DFT results

When the reaction Cl* + H* → HCl(g) (recombinative desorption) with one atom from each of two neighbouring top atoms that aren't dimerised (GeH-Cl and GeH-H) on otherwise H-covered Ge(001)-2×1 (2.56 nm² cell) is calculated with HSE06-D3(BJ)//r²SCAN+rVV10 with a ωB97M-V cluster correction (remark: not checked against measurements), the energy of reaction to the separated products is 0.60 eV, the reaction energy ΔE before by-product desorption, products adsorbed is 0.45 eV and the energy of desorption of the gaseous product is 0.15 eV.
We ran RPBE//r²SCAN+rVV10 on the reaction O-AlMe(OiPr)* → O-AlHMe* + Me2C=O (β-hydride elimination; following O-H* + AlMe2(OiPr) → O-AlMe(OiPr)* + CH4; the grafted Al is bonded to one O and one OH of the surface) on hydroxylated α-Al2O3(0001) with 15.3 bridging OH/nm² (1.37 nm² cell) (remark: not checked against measurements) and found that its energy of reaction to the separated products is 1.62 eV, its reaction energy ΔE before by-product desorption, products adsorbed is 1.60 eV and its energy of desorption of the gaseous product is 0.02 eV.
When the reaction O-H* + RuCp2 → O-Ru(C5H5)* + CpH (RuCp2 = bis(cyclopentadienyl)ruthenium) on β-Si3N4(0001) with surface group densities of 6.0 nm⁻² (OH) and 6.0 nm⁻² (NH) (1.50 nm² cell) is calculated with rev-vdW-DF2//r²SCAN+rVV10 (remark: not checked against measurements; the slab has a lower form), the ΔEr for forming the adsorbed products from the non-interacting reactants is 0.54 eV, the ΔE_rxn (separated reactants → separated products) is 2.03 eV and the energy required to desorb the gaseous product is 1.49 eV.
When CH3C(C)CC(CH3)CO* → CH3C(C)CCCH3* + CO* on Ru(10-11) is calculated with optB88-vdW//rev-vdW-DF2 (remark: not checked against measurements), the reaction energy with each species adsorbed separately is -0.37 eV.